Simulation summary

ZrNbFe2AsP (space group Pmn21); hybrid DFT (HSE06) (remark: doubtful: it includes the strain energy of another functional's geometry); energy of mixing ΔE_mix (reference states: ZrNbFe2P2 and ZrNbFe2As2, both in space group Pmn21): 11.23 meV/atom